Computed values

r2SCAN+rVV10 gives VZrS2Se2 (P-3m1) (+2% biaxial strain parallel to (0001)) a DOS near E_F (about ±0.2 eV) of 0.325 states/eV per atom, a spin polarization P close to the Fermi level of 81.31 % and a largest atomic spin magnetic moment of 1.413 Bohr magnetons. HSE06 gives Pt2Si3 (P6_3/mmc) (at 8 GPa) a theoretical E_g of 0.00 eV. PET-OMat-S (machine-learned potential) predicts that Cu12NbTi2 (I4/m) (at 10 GPa) has a mean atomic volume of 12.1 Å³ per atom. r2SCAN predicts that Mn4YBaP4 (P4/mmm) (at 1.5 GPa) (remark: doubtful) has a mean atomic volume of 16.4 Å³ per atom. PBEsol predicts that TaPt6Sn (P4/mmm) has an enthalpy of formation of -0.55 eV per atom. r2SCAN predicts that Mn14CrCo (P4/mmm) (at 8 GPa) has a mean atomic volume of 10.2 Å³ per atom. PBEsol+DMFT predicts that Ni7Ir5 (P3m1) has a long-time d-shell moment in the paramagnet (maximum over sites) of 0.355 Bohr magnetons, a largest instantaneous d-shell magnetic moment of 1.053 Bohr magnetons and a quasi-particle mass in units of the bare band mass of 1.636. SevenNet-0 (machine-learned potential) gives Mn3AsCl2Br (Pm) (-0.5% biaxial strain parallel to (010)) a strain energy per atom of 0.141 meV atom⁻¹ and an average in-plane normal stress (+ tensile, − compressive) of -0.150 GPa. r2SCAN+rVV10 predicts that PtGeNiSi3 (Pm) has a DOS near E_F (about ±0.4 eV) of 0.278 states/eV per atom. PBEsol gives Al4CuIr2 (R-3m) (biaxially strained by +1.5% in the (0001) plane, cell otherwise fixed) a DOS near E_F (about ±0.2 eV) of 0.260 states/eV per atom, a strain energy per atom of 8.363 meV atom⁻¹ and an average in-plane normal stress (+ tensile, − compressive) of 6.037 GPa. HSE06 predicts that Co6TiSi5 (Cmmm) (at 1.5 GPa) has a theoretical E_g of 0.00 eV. r2SCAN predicts that AlRu4Nb2Ti (R-3m) (R-3m atomic arrangement with 50% mixed pairs) has an enthalpy of formation of -0.63 eV per atom.